AgAl2SiSr (Imm2) by PET-MAD-S 1.6 (machine-learned potential) -> compression modulus 67 GPa
Ca2O4V (Pbam) by PBEsol -> compression modulus 142 GPa
hexagonal zinc metatitanate by PBEsol -> compression modulus 191 GPa
Co5IrRh2 (C2221) by PET-OMat-S (machine-learned potential) -> compression modulus 96 GPa